[HSE03] rhombohedral WNb3 (R-3m), neutral Nb-site vacancy, 32-atom cell: N(E) within ~0.4 eV of EF = 0.926 states/eV per atom
[r2SCAN] WC-type molybdenum monocarbide, Ru substitutional on Mo, 1 in 18: N(E) within ~0.4 eV of EF = 0.194 states/eV per atom
[mBEEF] tetragonal InTi2 (I4/mmm), Zr substitutional on Ti, 1 in 18: N(E) within ~0.4 eV of EF = 0.829 states/eV per atom
[r2SCAN] tetragonal Ni4La2P3 (I-4m2), neutral P-site vacancy (6-fold site), 36-atom cell: N(E) within ~0.4 eV of EF = 0.465 states/eV per atom
[vdW-DF] cubic Ir3Ba2O9 (I23): N(E) within ~0.4 eV of EF = 0.549 states/eV per atom
[rev-vdW-DF2] trigonal SnW3S7Se (P3m1), neutral W-site vacancy (site 2 of 3), 36-atom cell: N(E) within ~0.4 eV of EF = 0.112 states/eV per atom
[r2SCAN] monoclinic Ni5S7O (Cm): N(E) within ~0.4 eV of EF = 0.568 states/eV per atom
[HSE06] monoclinic PdRh2MgB (P2/m): N(E) within ~0.4 eV of EF = 0.607 states/eV per atom
[HISS] tetragonal In5PtBa (P4/mmm), neutral Pt-site vacancy, 28-atom cell: N(E) within ~0.4 eV of EF = 0.336 states/eV per atom
[BEEF-vdW] monoclinic Ti5CsSe8 (C2/m), Bi substitutional on Se (site 3 of 4), 1 in 16: N(E) within ~0.4 eV of EF = 0.707 states/eV per atom
[HSE06] tetragonal Mn4ZrCaSi4 (P4/mmm): N(E) within ~0.4 eV of EF = 0.282 states/eV per atom, highest spin magnetic moment among all atomic sites = 4.013 μB
[TASK] tetragonal Nb5Si3 (pentaniobium trisilicide) (I4/mcm), Au substitutional on Nb (11-fold site), 5% Au: N(E) within ~0.4 eV of EF = 0.365 states/eV per atom